When Ta2Mo intermetallic (P-3m1, No. 164) is calculated with vdW-DF3-opt1, the density of states within about 0.2 eV of the Fermi energy is 0.984 states/eV per atom. We ran optPBE-vdW on magnesium iridium copper boride (Mg2Ir5CuB2) (P4/mbm, No. 127) (remark: doubtful) and found that its density of states within about 0.4 eV of the Fermi energy is 0.522 states/eV per atom. We ran PET-OMat-S (machine-learned potential) on the (100) surface plane of indium gallium aluminum telluride (In2GaAlTe4) (I-42m, No. 121) (4.1 Å film) and found that its surface energy is 0.15 J m⁻². When tantalum cadmium sulfide (Ta5CdS12) (P3, No. 143) (far pair) is calculated with rev-vdW-DF2 (remark: doubtful: it includes the strain energy of another functional's geometry), the E_int of the pair (< 0 for attraction) is -0.967 eV.